DFT results

Formula, Case, Functional, Remark, "Log10 of the net rate per site in s⁻¹, ignoring competing reactions (250 °C)", "Log10 of the net rate per site in s⁻¹, ignoring competing reactions (400 °C)", "Log10 of the net rate per site in s⁻¹, ignoring competing reactions (550 °C)"
hydroxylated monoclinic HfO2(-111) surface with 2.3 terminal and 2.3 bridging OH groups per nm², "reaction O-H* + MoO2Cl2 → O-MoO2Cl* + HCl at a full inhibitor layer of (dimethylamino)trimethylsilane (bound by SiMe3(NMe2) + H* → SiC3H9* + C2H7N; 3.1 per nm²), less one molecule per cell,, 1.31 nm² cell, gas at 10 Pa", transition-state theory on optB88-vdW//r2SCAN+rVV10, "not checked against measurements; a lower path may exist; from a constrained structure, not a true saddle; the reference layer relaxed to a lower form; the top may be a constrained point on the way into the layer; with estimated vibrations", -1.9, 0.6, 0.5